We ran DFT-r2SCAN on tetragonal TiRhZn (space group No. 99) and found that its nearest-neighbour Ti–Rh distance is 2.58 Å and its nearest-neighbour Zn–Zn distance is 2.61 Å.